1. CdNaHBr2 (space group No. 47): PBEsol+D3(BJ) formation energy from the elements -1.03 eV per atom
2. Li8ZrO6 (space group R-3), at 9 GPa: rigid-ion Morse (force field) volume 8.6 A^3/atom